DFT results

r2SCAN gives TiRuPtCu (space group Pmmm) a Vzz(Pt) of 16.7 ×10²¹ V/m² and a ηQ(Pt) of 0.13. r2SCAN+rVV10 gives Ca6AuSb2 (space group No. 189) a Vzz(Au) of 25.4 ×10²¹ V/m², a ηQ(Au) of 0.00, an Au quadrupolar coupling magnitude of 336 MHz and a highest Au NQR frequency of 168 MHz. r2SCAN predicts that Y3Pt2CuIn3 (space group P-62m) has a Vzz(Pt) of 38.4 ×10²¹ V/m² and a ηQ(Pt) of 0.00. r2SCAN predicts that MgRhAuZn (space group No. 47) has a Vzz(Au) of 30.4 ×10²¹ V/m², a ηQ(Au) of 0.10, an Au quadrupolar coupling magnitude of 402 MHz and a highest Au NQR frequency of 201 MHz. r2SCAN predicts that Ca2PtGeSi2 (space group No. 69) has a Vzz(Pt) of 37.6 ×10²¹ V/m², a ηQ(Pt) of 0.10 and a ηQ(Ge) of 0.06. r2SCAN gives Sc2AgAu2 (space group P4/mbm) a Vzz(Au) of 20.5 ×10²¹ V/m², a ηQ(Au) of 0.49, an Au quadrupolar coupling magnitude of 272 MHz and a highest Au NQR frequency of 141 MHz. r2SCAN gives Sc5Pd2Pt (space group No. 140) a Vzz(Pt) of 2.01 ×10²¹ V/m² and a ηQ(Pt) of 0.00. r2SCAN predicts that Y5PtAu4 (space group No. 123) has a Vzz(Pt) of -1.46 ×10²¹ V/m² and a ηQ(Pt) of 0.00. r2SCAN gives IrPt2Zn4 (space group No. 65) a Vzz(Ir) of -12.7 ×10²¹ V/m², a ηQ(Ir) of 0.71, an Ir quadrupolar coupling magnitude of 251 MHz, a highest Ir NQR frequency of 136 MHz, a Vzz(Pt) of -6.08 ×10²¹ V/m² and a ηQ(Pt) of 0.57. r2SCAN gives HfNi2Pt (space group P4/mmm) a Vzz(Hf) of 6.06 ×10²¹ V/m², a Hf quadrupolar coupling magnitude of 494 MHz and a highest Hf NQR frequency of 106 MHz. r2SCAN+rVV10 gives TlAuPaTe4 (space group No. 11) a Vzz(Au) of -18.0 ×10²¹ V/m², a ηQ(Au) of 0.77, an Au quadrupolar coupling magnitude of 238 MHz and a highest Au NQR frequency of 130 MHz. r2SCAN predicts that marcasite-type osmium diantimonide has a Vzz(Os) of 35.3 ×10²¹ V/m², a ηQ(Os) of 0.61, an Os quadrupolar coupling magnitude of 735 MHz and a highest Os NQR frequency of 389 MHz. r2SCAN gives Sc5IrGa2 (space group No. 140) a Vzz(Ir) of -7.52 ×10²¹ V/m², a ηQ(Ir) of 0.00, an Ir quadrupolar coupling magnitude of 148 MHz and a highest Ir NQR frequency of 74.2 MHz. r2SCAN predicts that HfRhAu (space group No. 107) has a Vzz(Au) of -25.8 ×10²¹ V/m², a ηQ(Au) of 0.00, an Au quadrupolar coupling magnitude of 341 MHz and a highest Au NQR frequency of 171 MHz. r2SCAN gives ScTa2Pt9 (space group No. 123) a Vzz(Ta) of 2.63 ×10²¹ V/m². r2SCAN gives Ag2Au3Sn2 (space group P-1) a Vzz(Ag) of -3.79 ×10²¹ V/m². r2SCAN gives iridium diphosphide (space group No. 14) a Vzz(Ir) of 20.8 ×10²¹ V/m², a ηQ(Ir) of 0.75, an Ir quadrupolar coupling magnitude of 411 MHz and a highest Ir NQR frequency of 224 MHz. r2SCAN+rVV10 gives BiSb2Te3 (space group No. 164) a Vzz(Bi) of 5.05 ×10²¹ V/m², a ηQ(Bi) of 0.00, a Bi quadrupolar coupling magnitude of 51.5 MHz and a highest Bi NQR frequency of 8.58 MHz. r2SCAN gives CaZrIr2Al (space group I-4m2) a Vzz(Ir) of -20.0 ×10²¹ V/m², a ηQ(Ir) of 0.77, an Ir quadrupolar coupling magnitude of 395 MHz and a highest Ir NQR frequency of 216 MHz. r2SCAN+rVV10 predicts that Na5AuSe12 (space group No. 4) has a Vzz(Au) of 21.7 ×10²¹ V/m², a ηQ(Au) of 0.09, an Au quadrupolar coupling magnitude of 287 MHz and a highest Au NQR frequency of 144 MHz. r2SCAN gives BaPdPtGa3 (space group No. 63) a Vzz(Pt) of -13.6 ×10²¹ V/m² and a ηQ(Pt) of 0.06. r2SCAN gives BaMg2PtAg (space group I4mm) a Vzz(Pt) of -16.0 ×10²¹ V/m² and a ηQ(Pt) of 0.00. r2SCAN gives Y3Au2Al3 (space group No. 189) a Vzz(Au) of 12.9 ×10²¹ V/m², a ηQ(Au) of 0.00, an Au quadrupolar coupling magnitude of 171 MHz and a highest Au NQR frequency of 85.6 MHz. r2SCAN predicts that FeRhPt2 (space group No. 123) has a Vzz(Rh) of -1.07 ×10²¹ V/m², a Vzz(Pt) of -4.62 ×10²¹ V/m² and a ηQ(Pt) of 0.15.